- Ir4CoAl5 (P4/mmm): PET-OMat-S (machine-learned potential) volume 13.3 Å^3/atom
- CaMgLa4S6 (P2/m): PET-OMat-S (machine-learned potential) volume 23.9 Å^3/atom
- Ca2Pd2Zn (C2/m): PET-OMat-S (machine-learned potential) volume 21.9 Å^3/atom
- FeCu4S4 (I-42m): MACE-MPA-0 (machine-learned potential) volume 16.7 Å^3/atom
- SrAl2S2Se2 (Cccm): r²SCAN volume 25.5 Å^3/atom
- U3WN8 (Pm-3m): PBEsol volume 11.3 Å^3/atom
- Nb2FePd (P4/mmm): PBEsol volume 14.7 Å^3/atom
- NbSn2PtTe2Se6 (P-1): r2SCAN+D3(BJ) volume 26.4 Å^3/atom
- Zr6CuGe2 (P-62m): vdW-DF2 volume 21.3 Å^3/atom
- CsLiI2 (P4/nmm): PBEsol volume 40.0 Å^3/atom
- Ru4Si3Ge (R3): HSE06 volume 13.2 Å^3/atom
- BaSr2S3 (C2/c): HSE12s volume 29.2 Å^3/atom